Simulation summary

Crystal  Space group  Method  Result
MgAu2O4  #88  r²SCAN+D3(BJ)  orientationally averaged electronic relative permittivity εr,∞ 6.779; directionally averaged long-wavelength refractive index 2.604
Sn5GeSi3C3  P31m  r²SCAN  ΔEf 0.72 eV atom⁻¹